Calculated properties

Crystal, Space group, Functional, Result
Ga₃InP₄, P3m1, PET-OMat-S (machine-learned potential), lowest zone-centre optic mode frequency (negative when imaginary) 50.93 1/cm
Ag2HgPbTe4, I-42m, PET-OMat-S (machine-learned potential), lowest zone-centre optic mode frequency (negative when imaginary) 26.41 1/cm
Ba3GeSn2O9, P-3m1, HSE06, lowest zone-centre optic mode frequency (negative when imaginary) 107.9 1/cm
Zn₂SrO₃, Immm, PBEsol, lowest zone-centre optic mode frequency (negative when imaginary) 85.40 1/cm; direction-averaged optical dielectric constant 4.649; long-wavelength refractive index n∞ averaged over polarisation directions 2.156